reaction Ru(C2H5)Cp(CO)2* → Ru(C2H5)Cp(CO)* + CO* on Ru(0001) precovered with 7.5 H per nm², simulation cell of 1.59 nm² in the surface plane
functional: r2SCAN+rVV10//rev-vdW-DF2
remark: the same calculation in rev-vdW-DF2 missed its lab check on clean surfaces' barriers
E<sub>TS</sub> − E<sub>IS</sub>, with the adsorbed reactant as initial state: 0.10 eV
transition-state level on the energy profile, with the gas-phase reactant as zero: -2.98 eV
change in transition-state energy from the clean surface, with both energies relative to the gas: 0.19 eV

reaction Mo((CH3)3CN)2(N(CH3)2)2* → Mo((CH3)3CN)(N(CH3)2)2* + (CH3)3CN* on Mo(110) precovered with 3.4 C2H5 per nm², simulation cell of 1.75 nm² in the surface plane
functional: optB88-vdW//rev-vdW-DF2
remark: the same calculation in rev-vdW-DF2 missed its lab check on clean surfaces' barriers; the layer rearranges into a higher form than its reference, and a lower one may exist
E<sub>TS</sub> − E<sub>IS</sub>, with the adsorbed reactant as initial state: 0.67 eV